Calculations on ordered ZrGe0.5Si0.5O4 (No. 10) with DFT (r2SCAN) yield an average distance between Zr and its 6 nearest neighbours of 2.079 Å. With r2SCAN+rVV10, we obtain for TiWZr2Te8 (No. 12) an average distance between Zr and its 6 nearest neighbours of 2.874 Å. Calculations on ordered Hf0.5Zr0.5Mo2O8 (No. 6) with DFT (r2SCAN) yield an average distance between Zr and its 6 nearest neighbours of 2.082 Å and an average distance between Hf and its 6 nearest neighbours of 2.057 Å.